Simulation summary

Lu2 O5 Zr1 in #63
functional: DFT-HSE06
theoretical least direct gap: 5.93 eV
theoretical band gap with spin-orbit coupling: 5.76 eV

Be1 Cd1 P4 Sn2 in #121
functional: DFT-HSE06
theoretical least direct gap: 1.42 eV
theoretical band gap with spin-orbit coupling: 1.31 eV
density: 4.49 g/cm³
energy above competing phases: 22 meV/atom

cubic perovskite BaNbO3 in Pm-3m
functional: DFT-r2SCAN
phonon-limited resistivity at 300 K: 9.9 μΩ cm

Cu16 Ga15 Ru1 S8 Se24 in #1
functional: DFT-r2SCAN
energy of formation: -0.57 eV/atom

Ag1 Pb1 Sb1 Te3 in #44
functional: r2SCAN+rVV10
net moment: 0.00 μB/atom

B82-Zr2Al in P63/mmc
functional: r2SCAN+rVV10
volume: 20.4 Å³/atom

La5Ni6In11 in Cmmm
functional: DFT-r2SCAN
density: 7.94 g/cm³
energy above competing phases: -8 meV/atom
cohesive energy: 3.88 eV/atom
states at Fermi level: 0.33 per eV per atom

BaPdS2 in Cmcm
functional: r2SCANh
energy of formation: -1.50 eV/atom

1T-PtS2 in P-3m1
functional: G0W0 from r2SCAN (with r2SCAN's spin-orbit coupling added)
theoretical least direct gap by G0W0 with spin-orbit coupling: 1.97 eV
theoretical excess of the least direct gap over the band gap by G0W0 with spin-orbit coupling: 0.16 eV

MoAlGe in P3212, (11-22) surface
functional: DFT-r2SCAN
work function: 4.55 eV

Si4 W3(001) surface in #139
functional: DFT-r2SCAN
surface energy: 2.61 J/m2

LaThN2 in R-3m
functional: DFT-r2SCAN
density: 9.24 g/cm³
energy above competing phases: -12 meV/atom
cohesive energy: 6.56 eV/atom
states at Fermi level: 0.33 per eV per atom

As16 In8 Mg4 Pd1 Sn3 in #119
functional: DFT-r2SCAN
largest atomic moment: 0.17 μB
magnetisation: 0.00 T
size of the spin polarisation at Fermi level: 0.00 %
lead of parallel spins over the best other order: -4 meV per magnetic atom

α-Bi2O3 in P21/c, no spin
functional: DFT-r2SCAN
density: 9.27 g/cm³
cohesive energy: 3.90 eV/atom
observed: Bi2O3 (P21/c): cohesive energy = 3.61 eV per atom (heats of formation); Bi2O3 (α (bismite), P21/c): density = 9.371 g/cm³ (298 K, X-ray density)

Be2 Ge1 N4 Si1 in #82, Bi_Si center
functional: the study of a defect (r2SCAN, against HSE06's band edges)
defect's formation energy in mid-gap, under the growth that favours it: 5.60 eV

As1 Sb2 Se2 in #12
functional: a fit to the RPA's screening (on r2SCAN's bands)
inverse range of the screening: 1.21 Å⁻¹

Cu7 Ni3 in #12
functional: DFT-r2SCAN
net moment: 0.00 μB/atom

Co2 Ga2 Ge1(01-11) surface in #164, no spin
functional: DFT-r2SCAN
surface energy: 1.39 J/m2

double perovskite La2MgGeO6
functional: DFT-HSE06
theoretical least direct gap: 6.11 eV
theoretical band gap with spin-orbit coupling: 5.98 eV

Bi2 Pt3 S2 in #199
functional: DFT-r2SCAN
energy of formation: -0.38 eV/atom

magnesium germanium phosphide in #122
functional: HSE06 with spin-orbit coupling where it matters, at 300 K
density-of-states mass of the holes in HSE06: 0.43 mₑ

Mg1 N2 Ti1 in #166
functional: G0W0 with the Wannier-Mott model (from r2SCAN)
remark: estimated for the indirect exciton, with the direct one at 2.52 eV, and with the binding by the Wannier-Mott model
theoretical optical gap by G0W0 and the Bethe-Salpeter equation: 1.33 eV

Bi2 Sr1 Te4 in #166, neutral V_Te center
functional: r2SCAN+rVV10
change of the net moment by a vacancy: 0.00 μB

Br6 Na2 Pd1(10-1) surface in #14
functional: r2SCAN+rVV10
surface energy: 0.25 J/m2